Computed values

Within r²SCAN with HSE06 band edges, a lithium monovacancy in monoclinic PrLiO2 (No. 14) (in the growth that favours it most) (remark: further charges may be stable) is found to have a defect formation energy at the valence band maximum (q = +1) of 1.90 eV, a defect formation energy at the valence band maximum (q = 0) of 1.54 eV and a defect formation energy at the valence band maximum (q = -1) of 2.31 eV.
The (110) facet of triclinic C18H12Lu2O14 (No. 2) (terminated by a half layer of H2O2 over H, a half layer of H2O2 and 2 C) was studied in r²SCAN+rVV10, where its offset of occupied surface levels above the VB edge equals 0.86 eV and its azimuthally averaged tensile surface stress equals 0.4 N/m.